Y2InN in Cmcm, No. 63, (001) slab, 7.2 Å slab by r²SCAN+D3(BJ) → work function 2.99 eV
Na3Bi in P-3c1, Ge substituting for Bi, 1 in 6 by AM05 → net spin magnetic moment per cell 1.004 Bohr magnetons
Pt5Ni7 in C2/m, No. 12, Cu_Ni center (site 2 of 3), sublattice concentration 1/21 by PBEsol → DOS near E_F (about ±0.4 eV) 1.472 states/eV per atom, electron spin polarization in an energy window around E_F -44.06 %, net spin magnetic moment per cell 17.56 Bohr magnetons, highest spin magnetic moment among all atomic sites 0.799 Bohr magnetons
NbRh3In2 in P4/mmm, No. 123 by MACE-MPA-0 (machine-learned potential) → G_VRH 61.22 GPa, Young's modulus (Voigt–Reuss–Hill average) 161.9 GPa, c11 228.2 GPa, c12 87.74 GPa, c13 132.1 GPa, c33 211.0 GPa
Zr4InSiC2 in P-6m2, No. 187, neutral Zr_In center, vs. pure elements, 32 atoms/cell by PET-OMat-S (machine-learned potential) → formation enthalpy 1.12 eV
Sc2AuAl3 in P63/mmc, No. 194 by PBEsol → V/N 17.6 Å³/atom
Ta2V3Mo in R-3m, No. 166 by r²SCAN+D3(BJ) → DOS near E_F (about ±0.4 eV) 0.657 states/eV per atom
HfCo6As4 in P-6m2, P substituting for As (9-fold site), 1 in 12 by PBEsol → a 6.663 Å, c 3.533 Å, mean distance between the dopant and its 9 nearest neighbours 2.279 Å, relative change in volume per atom -1.040 %
Ni2ZrGe2 in I4/mmm, No. 139 by PBEsol+DMFT → maximum long-time d-shell magnetic moment in the paramagnetic phase 0.074 Bohr magnetons, maximum instantaneous local moment of a d shell 0.971 Bohr magnetons, quasiparticle mass renormalization 1.183
Zr5Pb3 in P63/mcm, No. 193, Hf_Zr center (8-fold site), with 10% hafnium by r2SCAN → a 8.611 Å, c 5.864 Å, mean distance between the dopant and its 8 nearest neighbours 3.004 Å, relative change in volume per atom -0.439 %
half-Heusler TiIrAs, (110) slab, 6.2 Å slab by HISS+SOC → E_vac − E_VBM 4.40 eV
SrAuZn2Sn in I4mm, neutral Au vacancy, 25-atom cell, from the pure elements by PBEsol → formation enthalpy 1.36 eV
ZrTiS4 in P2/m, No. 10 by r2SCAN → calculated E_g (direct) 0.746 eV
Fe2Co3Ni3 in P-1, No. 2, Pt_Fe center, sublattice concentration 1/8 by PBEsol → ΔE_sub -0.33 eV
YPd2Sn2 in P4/nmm, (100) surface, 6.6 Å film by PET-OMat-S (machine-learned potential) → specific surface energy 0.86 J/m²
MnBiS2 in C2/m, No. 12 by PBEsol+DMFT → calculated bandgap 0.00 eV